With r2SCAN, we obtain for Nb5Te4 (space group I4/m) an average DOS within approximately ±0.4 eV of the Fermi level of 0.591 states/eV per atom.
With N12, we obtain for the (1 0 0) Ca2AsH surface (space group P4/nmm) (d_slab = 8.7 Å) an IP of 2.61 eV.
Calculations on a substitutional Fe impurity at the Mo site (site 2 of 3) in ordered W0.25Mo0.75S0.5Se1.5 (space group Pmm2) (sublattice concentration 1/6) with HISS yield a M_tot per cell of 2 μ_B and a largest atomic spin magnetic moment of 3.328 μ_B.
Calculations on SbAsAg2Se4 (space group P2/m) with r2SCAN yield an average DOS within approximately ±0.4 eV of the Fermi level of 0.144 states/eV per atom and a mixing energy relative to SbAgSe2 and AsAgSe2 in the R-3m structure of 11.21 meV atom⁻¹.
Calculations on Ru2CaSiP (space group Fmm2) with PET-OMat-S (machine-learned potential) yield a cell volume per atom of 16.6 Å3/atom.
Calculations on Ca4Bi4O8IBrCl2 (space group Cm) with HSE06 yield a theoretical energy gap of 4.31 eV.
With PET-OMAD-S (machine-learned potential), we obtain for Hg4Cd2S3Se3 (space group Cm) a polycrystalline shear modulus in the Voigt-Reuss-Hill approximation of 14.26 GPa, an isotropic Young's modulus in the Voigt–Reuss–Hill (VRH) scheme of 39.32 GPa and a Poisson's ratio (Voigt–Reuss–Hill average) of 0.379.
With HSE06, we obtain for Mg6S5Te (space group C222) an electron band mass of 0.29 mₑ.
With HSE06, we obtain for InZnAgS3 (space group P1) a theoretical energy gap of 1.56 eV.
Calculations on a 2D sheet of Nb2Se3 (space group P3m1) (1-layer) with rMS-RPBEl yield an average DOS within approximately ±0.2 eV of the Fermi level of 0.458 states/eV per atom.
Calculations on Ti substituting for Hf in HfNiAl5 (space group P4/mmm) (1 in 4) with HSE06 yield an average DOS within approximately ±0.4 eV of the Fermi level of 0.314 states/eV per atom.
With r²SCAN+SOC, we obtain for a substitutional Zr impurity at the Hf site in Ta3HfC2 (space group P-3m1) (sublattice concentration 1/6) an average DOS within approximately ±0.4 eV of the Fermi level of 0.464 states/eV per atom.
Calculations on a substitutional Te impurity at the I site in a sheet of RhClI2 (sublattice concentration 1/16) with HSE06 yield a unit cell dimension a of 6.728 Å, a lattice parameter b of 11.16 Å, a z_max − z_min of the atomic positions of 3.083 Å, a mean dopant–neighbour distance over the 2 closest atoms of 2.555 Å and an areal strain based on area per atom of -0.075 %.
Calculations on Na5SbO5 (space group C2/m) with r2SCAN yield a ΔEf of -1.76 eV atom⁻¹.
Calculations on ScBa2P2 (space group C2/c) with r2SCAN yield a unit cell dimension a of 9.677 Å, a lattice parameter b of 13.06 Å and a c-axis length of 6.577 Å.
Calculations on a neutral Be vacancy (site 2 of 3) in Be12Au (space group I4/mmm) (52-atom cell) with r2SCAN yield an average DOS within approximately ±0.4 eV of the Fermi level of 0.202 states/eV per atom.
Calculations on a neutral Nb-site vacancy (site 4 of 5) in InPd3Nb12 (space group Pmmm) (relative to the pure elements, supercell of 32 atoms) with rev-vdW-DF2 (remark: doubtful: it includes the strain energy of another functional's geometry) yield a ΔEf of 2.39 eV.
With r²SCAN+rVV10, we obtain for ZnPtRhTi (space group I-4m2) an average DOS within approximately ±0.4 eV of the Fermi level of 0.339 states/eV per atom.
With PBEsol+DMFT, we obtain for a substitutional C impurity at the N site in MnN4H8Cl2 (space group C2/m) (sublattice concentration 1/12) a highest long-lived on-site d-electron moment in the paramagnetic (PM) phase of 4.855 μ_B and a largest equal-time local magnetic moment of any d shell of 4.869 μ_B.
Calculations on a neutral N-site vacancy (site 4 of 8) in ordered In0.25Al0.75N (space group Pm) (relative to the pure elements, supercell of 32 atoms) with SevenNet-0 (machine-learned potential) yield a ΔEf of 2.86 eV.
With optB88-vdW, we obtain for the (0 1 0) PtSnO4 surface (space group Cmmm) (d_slab = 9.9 Å) (remark: doubtful) an electron work function of 6.27 eV.
With optB88-vdW, we obtain for the (111) surface of Hf6Zr2N (space group Fm-3m) (15.4 Å film) an electron work function of 4.85 eV.
Calculations on the (1 0 0) NiSrGe2 surface (space group Cmmm) (d_slab = 4.1 Å) with r2SCAN (remark: doubtful: the cells may differ in a second way, such as a distortion that only some of them made, so their differences needn't come from the stated change) yield an electron work function of 3.26 eV.
Calculations on the (1 0 0) Sn2IrRhBa surface (space group I-4m2) (d_slab = 4.4 Å) with HSE06 yield an average DOS within approximately ±0.2 eV of the Fermi level of 0.546 states/eV per atom.
Calculations on a neutral S-on-Se antisite (site 2 of 3) in ordered HfTaS2.5Se1.5 (space group P3m1) (relative to the pure elements, supercell of 36 atoms) with optB88-vdW (remark: doubtful: it includes the strain energy of another functional's geometry) yield a ΔEf of -0.73 eV.
With HSE06, we obtain for HgCaSrP2 (space group Cmc21) a unit cell dimension a of 4.259 Å, a lattice parameter b of 16.79 Å, a c-axis length of 6.957 Å, a crystal density of 5.211 g/cc, a mean distance to the closest neighbouring atom of 2.753 Å and a minimum interatomic distance of 2.589 Å.
With HISS, we obtain for the (0 0 1) Au2Nb surface (space group I4/mmm) (d_slab = 18.1 Å) an average DOS within approximately ±0.2 eV of the Fermi level of 0.561 states/eV per atom.
With MACE-MPA-0 (machine-learned potential), we obtain for La3O8 (space group P-31m) a ΔEf of -1.79 eV atom⁻¹.
Calculations on AgMgCa2Sr2 (space group P-1) with r2SCAN yield an average distance from Mg to its 8 nearest neighbors of 3.415 Å.
Calculations on fcc Co with LDA yield a M_orb for the most magnetic atomic species of 0.080 μ_B.
With r²SCAN+SOC, we obtain for the (0 0 1) ordered Ba0.5Ca0.5 surface (space group P4/nmm) (d_slab = 9.0 Å) an average DOS within approximately ±0.2 eV of the Fermi level of 1.488 states/eV per atom.
Calculations on S substituting for N (next to 2 C) in FeC6N6H8O2 (space group C2/m) (1 in 12) with MGGAC yield a M_tot per cell of 9.004 μ_B and a largest atomic spin magnetic moment of 3.894 μ_B.